Q: What does PBEsol give for BaNbP2O8 (P-3m1, no. 164)?
A: The E_f is -2.66 eV per atom.

Q: What does PBEsol+D3 give for antimony selenide bromide (SbSeBr) (P63mc, no. 186)?
A: The E_f is -0.60 eV per atom.

Q: What does MACE-MPA-0 (machine-learned potential) give for MnIr2Sn (Fm-3m, no. 225)?
A: The E_f is -0.15 eV per atom.

Task: estimate the SCAN+rVV10 result for In2Al5As6Sb (R3m, no. 160) (remark: doubtful: it includes the strain energy of another functional's geometry).
Answer: E_f -0.41 eV per atom